- LiInO2 [R-3m]: DFT-LDA mean electron effective mass 0.32 m_e